Simulation summary

HfO2 (P42/nmc), +1.6% uniaxial strain along [110] by PBEsol (remark: doubtful) => hole mass (harmonic mean over directions) 1.545 m_e